Q: What does r²SCAN+rVV10 give for the etch step (*CH2)SiF3 + HF(g) + NH3(g) → *CH3 + NH3(g) + SiF4(g) (HF breaking the last Si-C back bond, with NH3 as the proton's relay) on α-cristobalite SiO2(101) with 4.9 single silanols per nm² (1.63 nm² cell) (remark: a proton is already shared or passed in the adsorbed state)?
A: The ZPE contribution to E_coads of both molecules before reaction is 0.20 eV.

Task: estimate the HISS result for a-In-Ga-Zn-O (In:Ga:Zn = 1:1:2) containing an O_i defect (site hosting a peroxo group at defect charge 0, one O having Ga neighbors at 1.97 and 2.05 Å, its partner Ga at 1.92 Å and Zn at 1.95 Å) (remark: a learned potential made the glass; not checked against measurements, and a related check on crystals missed; a single hole may be bound too weakly; one site in one model; includes a lasting rearrangement of the glass; a lower form of another sort isn't counted).
Answer: (-1/-2) charge transition level below the CBM 1.86 eV and (-1/-2) charge transition level above the VBM 1.57 eV

Task: estimate the r2SCAN result for an O atom (bonded to 3 Ga; 2.47 Å from the defect) at interstitial H (charge -1; as H on metal; nearest metals Ga at 1.6 Å, Ga at 2.1 Å, Ga at 2.5 Å, Ga at 3.0 Å and Ga at 3.7 Å) in amorphous Ga-Zn oxide (Ga:Zn = 5:1) (remark: such values missed their lab check; a learned potential made the glass; usually not the lowest form at this charge; includes a lasting rearrangement of the glass).
Answer: nuclear quadrupole coupling constant C_Q of ¹⁷O 5.77 MHz and η (EFG) 0.17

Q: What does LDA give for polar orthorhombic HfO₂ (No. 29) with La on 6.25% of cation sites, filling adjacent cation planes perpendicular to the b axis one after another, and compensating vacancies on 1.56% of O sites (Pbcm-mediated uniform switching, O displaced through the metal planes, Hf₃₀La₂O₆₃ supercell, no external stress) (remark: the same calculation in r2SCAN+rVV10 missed its lab check; real films switch at far lower fields)?
A: The intrinsic E_c from the steepest slope of the path (forward) is 20.3 MV/cm and the intrinsic E_c from the steepest slope of the path (backward) is 18.8 MV/cm.

Q: What does HSE06 on r²SCAN geometries give for an O atom (bonded to 2 In and 1 Ga; 3.63 Å from the defect) at an O vacancy with one H 3.7 Å away (charge -1; as H on metal; the missing O was bonded to 1 In, 1 Ga and 1 Zn; the metals nearest to the vacant site are In at 2.2 Å, In at 2.6 Å, Ga at 3.3 Å, Zn at 3.6 Å and Ga at 3.8 Å) in amorphous InGaZnO_x (In/Ga/Zn molar ratio 2/1/1) (remark: such values missed their lab check; a learned potential made the glass; it may ionize in a larger cell; metals trap two of the electrons, and in HSE06 such forms are almost never as stable as charge +1; includes a lasting rearrangement of the glass)?
A: The nuclear quadrupole coupling constant C_Q of ¹⁷O is 4.53 MHz.

Q: What does r2SCAN give for an added Y atom in a-Ta₄₀W₃₅Si₂₅ (geometry-optimized from the largest cavities, site average) (remark: a learned potential made the glass)?
A: The Bader charge of Y at rest is 1.33 e, the Bader atomic volume of Y in the relaxed resting position is 13.9 Å3, the Y magmom, relaxed site is 0 Bohr magnetons and the relaxed NN distance around Y is 2.67 Å.

Task: estimate the r2SCAN result for diffusion of the interstitial O along the coincidence interface of tetragonal WSi2(110) with N-terminated TiN(111) (4:9 lattice match, 0.2° rotation, strains of 1.2% and 0.4% in TiN) (remark: this method missed its lab check; an idealized interface; some host atoms leave their sites in the lowest form).
Answer: segregation energy referenced to the identical defect in bulk WSi₂ (negative values favor segregation) -4.19 eV

Task: estimate the harmonic transition-state theory on rev-vdW-DF2 result for the reaction Ni(tmeda)(C2H5)Cl* + H* → Ni(tmeda)Cl* + C2H6* on Al-terminated NiAl(100) (tmeda: tetramethylethylenediamine) (remark: this method missed its lab check on barriers; an earlier saddle may be higher).
Answer: log10 of the site-normalized backward rate constant in s⁻¹ at unit coverages, 300 °C -4.9

Task: estimate the r²SCAN+rVV10 result for an O vacancy defect near the polar-face SiO₂/4H-SiC interface, model no. 4 (3.3 Å into the amorphous SiO2 from interface 1, the Si face, (0001), of 4H-SiC against SiO2, total charge 0, reaction: Si-Si + a free H atom → Si• + H-Si, or a bridge of H) (remark: one path at one site in one model; may include a change elsewhere in the stack; not checked against measurements).
Answer: E_IS relative to neutral site + free H atom -0.16 eV and final-state energy vs. neutral site plus a gas-phase H atom -2.32 eV

Q: What does rev-vdW-DF2 give for IrF₆ on Ir(111) with 5.8 preadsorbed CO per nm² (1.03 nm² surface supercell) (remark: this method missed its lab check on clean surfaces)?
A: The adsorption energy E_ads (negative = bound) is -2.28 eV.

Q: What does transition-state theory with Eckart tunneling on PW6B95-D3(BJ)//ωB97X-D3(BJ) give for the oxidative addition reaction Ir(Me-amd)(CO)(g) + H₂O(g) → IrH(Me-amd)(OH)(CO)(g) (Me-amd: N,N'-dimethylacetamidinate) (remark: the same calculation in ωB97M-V missed its lab check on rates; overstated, as the saddle lies below the reactants; may be far slower at low pressure)?
A: The log10 of the high-pressure-limit rate constant (cm³ molecule⁻¹ s⁻¹) at 100 °C is -10.3, the log10 of the high-pressure-limit rate constant (cm³ molecule⁻¹ s⁻¹) at 200 °C is -11.0, the log10 of the high-pressure-limit rate constant (cm³ molecule⁻¹ s⁻¹) at 300 °C is -11.5 and the log10 of the high-pressure-limit rate constant (cm³ molecule⁻¹ s⁻¹) at 400 °C is -11.8.

Q: What does harmonic transition-state theory on optB88-vdW//rev-vdW-DF2 give for the reaction C2* → 2 C* on Al/Cu-terminated η2-CuAl(001) (axes b < c < a) (remark: the same calculation in rev-vdW-DF2 missed its lab check on barriers; the surface itself rearranges)?
A: The log10(k_f/s⁻¹) at 200 °C is -13.9, the log10(k_f/s⁻¹) at 300 °C is -9.2, the log10(k_f/s⁻¹) at 400 °C is -6.0 and the log10 of the site-normalized backward rate constant in s⁻¹ at unit coverages, 300 °C is -3.5.

Task: estimate the r²SCAN+rVV10//rev-vdW-DF2 result for *CH₃CH₂I → *CH₃CHI + *H on CO*-precovered Mo(110), 10.7 CO* nm⁻² (1.12 nm² surface supercell) (remark: the same calculation in rev-vdW-DF2 missed its lab check on clean surfaces' barriers).
Answer: forward barrier E_a,fwd, referenced to the adsorbed reactant 1.55 eV and TS energy vs. gas-phase reactant 0.89 eV

Task: estimate the RPBE//rev-vdW-DF2 result for SiH₂I₂* → SiH₂I* + I* on Ni/Si-terminated NiSi(111) with 8.6 preadsorbed CO per nm² (1.16 nm² surface supercell) (remark: the surface itself rearranges; the layer rearranges into a higher form than its reference, and a lower one may exist).
Answer: reverse reaction barrier with respect to separately adsorbed products 2.46 eV

Task: estimate the HSE06 result for a La_Hf-Mg_Hf pair in HZO (space group Pc) (polar orthorhombic phase, Hf and Zr in alternate (001) planes, charge 0, spin 1/2, about C1 symmetry, nucleus: Zr with 7 O at 2.04 to 2.30 Å, 2.1 Å from the atom with the most spin) (remark: a lower, rearranged state exists).
Answer: C_Q(⁹¹Zr) -51.5 MHz, quadrupole asymmetry parameter 0.35, integrated spin magnetization in the atom's Voronoi volume -0.008 electrons, s-orbital spin population in the atom's PAW sphere -0.002 electrons and N_d↑ − N_d↓ in the atom's PAW sphere -0.007 electrons

Task: estimate the ωB97X-D3(BJ) result for an intermediate of the gas-phase reaction Zr(N(CH3)2)4 + Si(NH2)4 → Zr(N(CH3)2)3(NH2) + Si(NH2)3(N(CH3)2) (singlet, with both the old and the new bonds; second reactant: a molecular model of an amino group; surface modeled: silicon nitride).
Answer: Zr-N bond length (bond that breaks during the reaction) 2.34 Å, Zr-N Mayer bond order (bond broken by the reaction) 0.40, Si-N bond length (bond that breaks during the reaction) 1.80 Å, Si-N Mayer bond order (bond broken by the reaction) 0.98, distance between the Zr and N atoms that become bonded in the reaction 2.43 Å and Zr-N MBO (bond formed on reaction) 0.37